Ti6InBi (space group P-6m2, hexagonal) / r²SCAN / near-Fermi-level density of states (DOS, window half-width ≈ 0.2 eV): 1.124 states/eV per atom